First-principles data

Within WC, MoWPt2 [C2/m, #12] is found to have an electronic DOS in a window of about ±0.4 eV centered on the Fermi energy of 0.658 states/eV per atom.

A Ca dopant on a Rb site (Ca_Rb) (10-fold site) in Rb5CoTeO2 [P4/mmm, #123] (1 in 20) was studied in HSE06 (remark: doubtful), where its calculated maximum gap around the Fermi energy equals 1.429 eV and its total spin moment m_s of the cell equals 9 Bohr magnetons.

Bi substituting for Sn (site 2 of 4) in Sn4SiGe5 [Cm] (1 in 12) was studied in SOGGA (remark: doubtful: it includes the strain energy of another functional's geometry), where its substitution energy E_sub equals 0.90 eV.

Within PBEsol, La2YRhPd2Sn3(0 1 0) surface [Amm2, #38] (13.1 Å film) is found to have a surface energy γ of 1.23 J/m².